Simulation summary

## VF5 (vanadium fluoride) (space group #85)
GW (G0W0@PBEsol) results
theoretical band-gap energy: 7.60 eV